DFT results

When LiAgTaNbO6 in R3 (+2% uniaxial strain along [1-100], other dimensions held) is calculated with GGA-PBE, the calculated E_g (direct) is 2.228 eV.
We ran GGA-PBEsol on Sb4SeS5 in P21/m (remark: doubtful) and found that its relative permittivity ε_r (electronic contribution, averaged over directions) is 15.61 and its orientationally averaged refractive index in the long-wavelength limit is 3.951.
We ran GGA-PBEsol on Ag₃BiO₃ in R3c and found that its electron effective mass is 1.32 m₀.
We ran r²SCAN on Cd₃MnTe₄ in Pmm2 ((001)-plane biaxial strain: +3%) and found that its mean atomic volume is 34.8 A^3/atom.
When Mo2SeTe3 in P3m1 (+1.5% biaxial strain in the (0001) plane, other dimensions held) is calculated with HSE, the calculated bandgap is 0.82 eV.
We ran GGA-PBE on MgSnSeTe in P4/mmm (+0.75% uniaxial strain along [110]) and found that its cell length a is 4.239 Å, its cell length c is 6.102 Å, its crystallographic density D_x is 5.295 g/cc, its average nearest-neighbor distance is 2.984 Å, its smallest first-neighbour distance of magnesium is 2.984 Å and its longest Mg bond length in the first coordination shell is 3.051 Å.
When TaNbCN in Pm (uniaxial strain ∥ [100]: +1.5%) is calculated with GGA-PBEsol, the mean atomic volume is 13.3 A^3/atom.
When Ba₂TiNbS₆ in P3̄m1 is calculated with r2SCAN+rVV10 (remark: doubtful), the electronic DOS in a window of about ±0.2 eV centered on the Fermi energy is 0.100 states/eV per atom.